Simulation summary

HISS run on MnCo₂Ge [Fm3̄m], +2% isotropic strain within the (111) plane (remark: doubtful) finished: energy relative to the unstrained cell = 7.583 meV/atom, mean in-plane stress, positive in tension = 4.464 GPa
MACE-MPA-0 (machine-learned potential) run on Fe₅Co₆In [Immm], +1.6% isotropic strain within the (001) plane finished: energy relative to the unstrained cell = 6.877 meV/atom, mean in-plane stress, positive in tension = 5.396 GPa
MACE-MPA-0 (machine-learned potential) run on La5Nb2O12 [C2/m], +1.5% uniaxial strain along [100] finished: energy relative to the unstrained cell = 1.583 meV/atom, uniaxial stress, positive in tension = 2.175 GPa
PET-MAD-S 1.6 (machine-learned potential) run on KAgO₂ [Pmmm], -1% isotropic strain within the (001) plane finished: energy relative to the unstrained cell = 1.365 meV/atom, mean in-plane stress, positive in tension = -1.426 GPa
PET-OMat-S (machine-learned potential) run on PuRu [Pm-3m], +0.8% uniaxial strain along [110] finished: energy relative to the unstrained cell = 0.193 meV/atom, uniaxial stress, positive in tension = 0.429 GPa
PET-OMat-S (machine-learned potential) run on Fe₂Ni₇ [P6̄2m], -2.4% isotropic strain within the (101̄0) plane finished: energy relative to the unstrained cell = 15.11 meV/atom, mean in-plane stress, positive in tension = -9.619 GPa
PET-OMat-S (machine-learned potential) run on Pt₃AuPd₂Cu₆ [I4mm], +1.5% isotropic strain within the (100) plane finished: energy relative to the unstrained cell = 3.405 meV/atom, mean in-plane stress, positive in tension = 2.490 GPa
r²SCAN run on Si2GeSn [P2/m], +1% biaxial strain in the (010) plane finished: energy relative to the unstrained cell = 2.086 meV/atom, mean in-plane stress, positive in tension = 1.479 GPa
r²SCAN run on 3R-silver indium oxide, shear strain of +2.4% between the [112̄0] and [0001] directions finished: energy relative to the unstrained cell = 0.294 meV/atom, shear stress = 0.230 GPa
SevenNet-0 (machine-learned potential) run on La₂AsN [P4/mmm], uniaxial strain ∥ [110]: +2.4%, transverse dimensions constant finished: energy relative to the unstrained cell = 6.424 meV/atom, uniaxial stress, positive in tension = 3.339 GPa
MACE-MPA-0 (machine-learned potential) run on Zn₃SeTe₂ [C222], +1.5% isotropic strain within the (001) plane finished: energy relative to the unstrained cell = 2.402 meV/atom, mean in-plane stress, positive in tension = 1.018 GPa
r²SCAN run on wurtzite aluminum nitride, shear strain of +3% between the [11̄00] and [112̄0] directions finished: energy relative to the unstrained cell = 3.948 meV/atom, shear stress = 4.051 GPa
GFN1-xTB (tight binding) run on ordered In₀.₅Al₃.₅NP₃ [Pmm2], +1.2% axial strain in the [010] direction finished: energy relative to the unstrained cell = 0.785 meV/atom, uniaxial stress, positive in tension = 1.000 GPa
r2SCAN+rVV10 run on InGeTe₃ [P3̄1m], +1% equibiaxial strain in (0001), other strain components zero finished: energy relative to the unstrained cell = 1.851 meV/atom, mean in-plane stress, positive in tension = 0.994 GPa
GGA-PBEsol run on germanium dioxide (GeO₂) [C2/m], +1% axial strain in the [001] direction finished: energy relative to the unstrained cell = 0.158 meV/atom, uniaxial stress, positive in tension = 0.248 GPa
GGA-PBEsol run on NaSrSb [P6₃/mmc], -0.5% axial strain in the [11̄00] direction finished: energy relative to the unstrained cell = 0.052 meV/atom, uniaxial stress, positive in tension = -0.101 GPa
PET-OMat-S (machine-learned potential) run on FeZn₂Al₆ [P6̄2m], +1% isotropic strain within the (0001) plane finished: energy relative to the unstrained cell = 1.472 meV/atom, mean in-plane stress, positive in tension = 1.531 GPa
N12 run on ordered In₀.₂₅Ga₀.₇₅P₀.₅Sb₀.₅ [Cmm2], -3% axial strain in the [100] direction finished: energy relative to the unstrained cell = 7.175 meV/atom, uniaxial stress, positive in tension = -3.011 GPa
PET-MAD-S 1.6+D3(BJ) (machine-learned potential) run on LaFCl₂ [R3m], uniaxial strain ∥ [11̄00]: +1.5%, transverse dimensions constant finished: energy relative to the unstrained cell = 1.772 meV/atom, uniaxial stress, positive in tension = 1.601 GPa
PET-MAD-S 1.6 (machine-learned potential) run on ordered Cd₀.₂₅Hg₀.₂₅Zn₀.₅S [I4̄2m], -1% axial strain in the [001] direction finished: energy relative to the unstrained cell = 0.230 meV/atom, uniaxial stress, positive in tension = -0.338 GPa
r²SCAN run on TiRh7 [Fm-3m], +2% biaxial strain in the (110) plane (remark: doubtful) finished: energy relative to the unstrained cell = 18.57 meV/atom
GGA-PBEsol run on bismuth-IV, +1.5% axial strain in the [001] direction (remark: doubtful) finished: energy relative to the unstrained cell = 1.407 meV/atom
PET-OMAD-S (machine-learned potential) run on LaCuPb [P6₃mc], -0.75% isotropic strain within the (101̄0) plane finished: energy relative to the unstrained cell = 0.801 meV/atom, mean in-plane stress, positive in tension = -0.695 GPa
MACE-MPA-0 (machine-learned potential) run on Nb₃MoRu₂ [P4/mmm], +1% isotropic strain within the (001) plane finished: energy relative to the unstrained cell = 3.765 meV/atom, mean in-plane stress, positive in tension = 3.722 GPa